NiSi in Pnma, free-standing 1.17 nm thick (010) film, 7 atomic layers, with 3.5 N atoms/nm² adsorbed in an ordered layer on the top face, 300 K, current along [100] | DFT-r2SCAN (remark: not checked against measurements) | ballistic conductance per unit width: 6.76 G₀/nm | ballistic conductance normalised to cross-sectional area: 0.448 ×10¹⁵ S/m² | ballistic conductance per unit area normalised by its bulk value: 0.693 | electrical conductivity normalized to the bulk value for the same constant relaxation time: 0.443 | G_bal/G_bal,clean along the same crystal direction: 0.751
WC in P-6m2, unsupported (11-20) film with a thickness of 1.75 nm, made, 12 atomic layers thick, [1-100] transport direction, T = 300 K | RPBE on rescaled r2SCAN geometries (remark: not checked against measurements; functionals differ widely on its moments; another spin state competes) | Sharvin conductance per width GSh/W at a Fermi-level offset of -0.2 eV: 6.32 G₀/nm | Sharvin conductance per width GSh/W at a Fermi-level offset of -0.1 eV: 6.06 G₀/nm | Sharvin conductance per width GSh/W at a Fermi-level offset of +0.1 eV: 7.01 G₀/nm | Sharvin conductance per width GSh/W at a Fermi-level offset of +0.2 eV: 6.64 G₀/nm
WSi2 in I4/mmm, unsupported (110) film with a thickness of 0.68 nm, made, slab of 3 atomic layers, ordered N adlayer (5.6 atoms/nm²) on the top surface, 300 K, transport along [1-10] | RPBE on rescaled r2SCAN geometries (remark: not checked against measurements) | ballistic conductance per unit width: 5.80 G₀/nm | ballistic conductance normalised to cross-sectional area: 0.653 ×10¹⁵ S/m² | ballistic conductance per unit area normalised by its bulk value: 4.91 | electrical conductivity normalized to the bulk value for the same constant relaxation time: 2.22 | G_bal/G_bal,clean along the same crystal direction: 0.793
IrSi in Pnma, free-standing 1.11 nm thick (100) film, 12 atomic layers, both faces Si-terminated and cut 1.00 Å above the next Ir layer, 300 K, current along [010] | DFT-r2SCAN (remark: not checked against measurements) | Sharvin conductance per width GSh/W at a Fermi-level offset of -0.2 eV: 8.87 G₀/nm | Sharvin conductance per width GSh/W at a Fermi-level offset of -0.1 eV: 9.02 G₀/nm | Sharvin conductance per width GSh/W at a Fermi-level offset of +0.1 eV: 8.45 G₀/nm | Sharvin conductance per width GSh/W at a Fermi-level offset of +0.2 eV: 8.43 G₀/nm
Ir in Fm-3m, free-standing 0.67 nm thick (111) film, 3 atomic layers, with 7.8 H atoms/nm² adsorbed in an ordered layer on the top face, 300 K, current along [1-21] | PBEsol + non-self-consistent spin-orbit coupling on rescaled r2SCAN geometries (remark: not checked against measurements) | Sharvin conductance per width GSh/W at a Fermi-level offset of -0.2 eV: 13.5 G₀/nm | Sharvin conductance per width GSh/W at a Fermi-level offset of -0.1 eV: 13.6 G₀/nm | Sharvin conductance per width GSh/W at a Fermi-level offset of +0.1 eV: 13.2 G₀/nm | Sharvin conductance per width GSh/W at a Fermi-level offset of +0.2 eV: 12.6 G₀/nm
W in Im-3m, unsupported (111) film with a thickness of 3.02 nm, made, 33 atomic layers thick, [1-21] transport direction, T = 300 K | PBEsol + non-self-consistent spin-orbit coupling on rescaled r2SCAN geometries (remark: not checked against measurements) | Sharvin conductance per width GSh/W at a Fermi-level offset of -0.2 eV: 16.7 G₀/nm | Sharvin conductance per width GSh/W at a Fermi-level offset of -0.1 eV: 14.4 G₀/nm | Sharvin conductance per width GSh/W at a Fermi-level offset of +0.1 eV: 13.5 G₀/nm | Sharvin conductance per width GSh/W at a Fermi-level offset of +0.2 eV: 15.0 G₀/nm
CoSi2 in Fm-3m, unsupported (110) film with a thickness of 0.75 nm, made, slab of 4 atomic layers, ordered Cl adlayer (5 atoms/nm²) on the top surface, 300 K, transport along [1-10] | PBEsol on rescaled r2SCAN geometries (remark: not checked against measurements) | ballistic conductance per unit width: 5.02 G₀/nm | ballistic conductance normalised to cross-sectional area: 0.518 ×10¹⁵ S/m² | ballistic conductance per unit area normalised by its bulk value: 0.644 | electrical conductivity normalized to the bulk value for the same constant relaxation time: 0.357 | G_bal/G_bal,clean along the same crystal direction: 0.687
PtSi in Pnma, unsupported (100) film with a thickness of 0.84 nm, made, atomic layers: 12, termination: Si on Pt (both faces), unrelaxed first interlayer spacing: 0.96 Å, temperature: 300 K, current direction: [001] | PBEsol on rescaled r2SCAN geometries (remark: not checked against measurements) | ballistic conductance per unit width: 3.79 G₀/nm | ballistic conductance normalised to cross-sectional area: 0.351 ×10¹⁵ S/m² | ballistic conductance per unit area normalised by its bulk value: 0.881 | electrical conductivity normalized to the bulk value for the same constant relaxation time: 0.589
PtAl in P213, unsupported (100) film with a thickness of 2.93 nm, made, thickness: 24 atomic layers, termination on both faces: Al/Pt cut 0.92 Å above the next Al/Pt layer, temperature: 300 K, current direction: more conductive in-plane <100> | PBEsol on rescaled r2SCAN geometries (remark: not checked against measurements) | Sharvin conductance per width GSh/W at a Fermi-level offset of -0.2 eV: 11.1 G₀/nm | Sharvin conductance per width GSh/W at a Fermi-level offset of -0.1 eV: 8.05 G₀/nm | Sharvin conductance per width GSh/W at a Fermi-level offset of +0.1 eV: 7.32 G₀/nm | Sharvin conductance per width GSh/W at a Fermi-level offset of +0.2 eV: 8.23 G₀/nm
Rh in Fm-3m, unsupported (111) film with a thickness of 1.32 nm, made, 6 atomic layers thick, [1-21] transport direction, T = 300 K | PBEsol + non-self-consistent spin-orbit coupling on rescaled r2SCAN geometries (remark: not checked against measurements; functionals differ widely on its moments) | ballistic conductance per unit width: 31.2 G₀/nm | ballistic conductance normalised to cross-sectional area: 1.84 ×10¹⁵ S/m² | ballistic conductance per unit area normalised by its bulk value: 0.810 | electrical conductivity normalized to the bulk value for the same constant relaxation time: 0.635
NiSi2 in Fm-3m, unsupported (111) film with a thickness of 1.55 nm, made, atomic layers: 15, termination: Si on Ni (both faces), unrelaxed first interlayer spacing: 0.78 Å, temperature: 300 K, current direction: [1-21] | RPBE on rescaled r2SCAN geometries (remark: not checked against measurements) | ballistic conductance per unit width: 10.2 G₀/nm | ballistic conductance normalised to cross-sectional area: 0.500 ×10¹⁵ S/m² | ballistic conductance per unit area normalised by its bulk value: 0.805 | electrical conductivity normalized to the bulk value for the same constant relaxation time: 0.676
RuAl in Pm-3m, unsupported (110) film with a thickness of 1.9 nm, made, 9 atomic layers thick, [001] transport direction, T = 300 K | RPBE on rescaled r2SCAN geometries (remark: not checked against measurements; functionals differ widely on its moments) | ballistic conductance per unit width: 29.2 G₀/nm | ballistic conductance normalised to cross-sectional area: 1.18 ×10¹⁵ S/m² | ballistic conductance per unit area normalised by its bulk value: 0.948 | electrical conductivity normalized to the bulk value for the same constant relaxation time: 0.744
RhAl in Pm-3m, unsupported (110) film with a thickness of 2.32 nm, made, 11 atomic layers thick, [001] transport direction, T = 300 K | RPBE on rescaled r2SCAN geometries (remark: not checked against measurements) | ballistic conductance per unit width: 15.3 G₀/nm | ballistic conductance normalised to cross-sectional area: 0.505 ×10¹⁵ S/m² | ballistic conductance per unit area normalised by its bulk value: 1.05 | electrical conductivity normalized to the bulk value for the same constant relaxation time: 0.878
CuAl2 in I4/mcm, unsupported (110) film with a thickness of 0.57 nm, made, atomic layers: 5, termination: Al on both faces, as-cut spacing to next Al layer: 1.35 Å, adsorbate: ordered H on top face, coverage: 4.9 atoms/nm², temperature: 300 K, transport direction: [001] | RPBE on rescaled r2SCAN geometries (remark: not checked against measurements) | ballistic conductance per unit width: 5.47 G₀/nm | ballistic conductance normalised to cross-sectional area: 0.736 ×10¹⁵ S/m² | ballistic conductance per unit area normalised by its bulk value: 0.652 | electrical conductivity normalized to the bulk value for the same constant relaxation time: 0.366 | G_bal/G_bal,clean along the same crystal direction: 0.824
Al3Sc in Pm-3m, unsupported (100) film with a thickness of 3.06 nm, made, 15 atomic layers thick, Al-terminated top and bottom, current in the [011] direction at 300 K | DFT-r2SCAN (remark: not checked against measurements) | ballistic conductance per unit width: 20.7 G₀/nm | ballistic conductance normalised to cross-sectional area: 0.523 ×10¹⁵ S/m² | ballistic conductance per unit area normalised by its bulk value: 0.916 | electrical conductivity normalized to the bulk value for the same constant relaxation time: 0.871
Pt in Fm-3m, unsupported (100) film with a thickness of 1.76 nm, made, 9 atomic layers thick, [001] transport direction, T = 300 K | DFT-PBEsol (remark: not checked against measurements) | ballistic conductance per unit width: 37.9 G₀/nm | ballistic conductance normalised to cross-sectional area: 1.67 ×10¹⁵ S/m² | ballistic conductance per unit area normalised by its bulk value: 0.762 | electrical conductivity normalized to the bulk value for the same constant relaxation time: 0.563